First-principles data

3C-SiC (space group F-43m), P_Si-Vac_C pair, 3C polytype, charge +2, spin 1/2, about C3v symmetry, nucleus: Si with 4 C at 1.88 to 1.89 Å, 4.43 Å from the atom with the most spin, mean of 3 alike | PBEsol on HSE06 geometries (remark: the isotropic part lacks core polarization) | A_iso(²⁹Si): -5.80 MHz | A_dip(²⁹Si) (A∥ = A_iso + 2A_dip): -0.46 MHz